According to PBEsol, a neutral B vacancy in GaBN2 [P3m1] (36-atom cell, from the pure elements) (remark: doubtful) has a formation energy E_f of 6.21 eV.
At the PBE level, a neutral vacant In site (Va_In) (next to 2 As and 2 P) in In2Ga2P3As [Pmm2, no. 25] (32-atom cell, from the pure elements) (remark: doubtful: it includes the strain energy of another functional's geometry) shows a formation energy E_f of 2.63 eV.
According to PBE, a neutral vacant Cu site (Va_Cu) (site 1 of 2) in famatinite (Cu3SbS4) (32-atom cell, from the pure elements) has a formation energy E_f of 0.74 eV.
At the PBEsol level, a neutral Hf-on-Ti antisite in HfTiO4 [P21] (24-atom cell, from the pure elements) (remark: doubtful) shows a formation energy E_f of -1.57 eV.
According to LDA, neutral antisite Cu on the Cr sublattice (Cu_Cr) in CuCrS2 [R3m, no. 160] (28-atom cell, from the pure elements) (remark: doubtful: it includes the strain energy of another functional's geometry) has a formation energy E_f of 1.32 eV.
At the r²SCAN level, neutral interstitial C (C_i) in 3C-Ag (27-atom cell, from the pure elements) (remark: doubtful) shows a formation energy E_f of 4.17 eV.
At the PBEsol level, a neutral In vacancy (site 2 of 4) in In4GaAlP6 [P1] (36-atom cell, from the pure elements) shows a formation energy E_f of 4.06 eV.
At the r²SCAN level, neutral interstitial Co (Co_i) in MoCoNi3Si7 [R3m, no. 160] (36-atom cell, from the pure elements) shows a formation energy E_f of -0.48 eV.
According to PBE, a neutral vacant Te site (Va_Te) (next to 5 Pb and 1 Sn) in SnPbTe2 [P4/nmm, no. 129] (32-atom cell, from the pure elements) (remark: doubtful: it includes the strain energy of another functional's geometry) has a formation energy E_f of 1.62 eV.
At the PBEsol level, neutral antisite Si on the C sublattice (Si_C) (next to 4 Si) in WSiC2 [P3m1, no. 156] (32-atom cell, from the pure elements) shows a formation energy E_f of 3.19 eV.
At the MACE-MPA-0 (machine-learned potential) level, a neutral vacant Fe site (Va_Fe) in CdI2-type FeI2 (24-atom cell, I-rich) (remark: doubtful: it includes the strain energy of another functional's geometry) shows a formation energy E_f of -1.13 eV.
According to PBEsol, a neutral vacant Zn site (Va_Zn) (site 2 of 2) in Hg2Zn2S3Se [P3m1, no. 156] (32-atom cell, from the pure elements) (remark: doubtful) has a formation energy E_f of 3.18 eV.
According to rSCAN, a neutral Cl-on-Br antisite in Li6O2ClBr [P4/mmm] (40-atom cell, from the pure elements) (remark: doubtful: it includes the strain energy of another functional's geometry) has a formation energy E_f of -0.53 eV.
According to SevenNet-0 (machine-learned potential), a neutral vacant O site (Va_O) (3-fold site) in InGaAl2O6 [R3, no. 146] (40-atom cell, from the pure elements) has a formation energy E_f of 5.02 eV.
At the PET-OMAD-S (machine-learned potential) level, a neutral vacant Sb site (Va_Sb) (site 1 of 3) in Al2SbBi [Pm, no. 6] (24-atom cell, from the pure elements) shows a formation energy E_f of 3.07 eV.
At the PBEsol level, a neutral Zn-on-Cd antisite (site 1 of 3) in ZnCd3S4 [Cm] (32-atom cell, from the pure elements) shows a formation energy E_f of -0.33 eV.